DFT results

Ag₂BeGeTe₃Se (P1, No. 1), +1.5% biaxial strain in the (001) plane by DD-RSH-CAM -> calculated VBM–CBM gap 1.36 eV
ordered CaIn₀.₅Ga₀.₅N (P4mm, No. 99), at 6 GPa by vdW-DF3-opt1 -> calculated VBM–CBM gap 0.00 eV
MnCd₂I₆ (P-31m, No. 162) by HISS -> calculated VBM–CBM gap 3.48 eV
CuAuK₂Se₂ (C2/m, No. 12) by HSE06 -> calculated VBM–CBM gap 2.26 eV
Al₃Ru₄Ge (P4/mmm, No. 123) by HSE06 -> calculated VBM–CBM gap 0.00 eV
Sc₂Se₂Te (Immm, No. 71), +0.5% biaxial strain in the (100) plane by HSE06 -> calculated VBM–CBM gap 1.46 eV
CdRh₂Ba (R-3m, No. 166) by HSE06 -> calculated VBM–CBM gap 0.00 eV
NbYSe₄ (C2/c, No. 15), -1% biaxial strain in the (010) plane by PBEsol -> calculated VBM–CBM gap 0.00 eV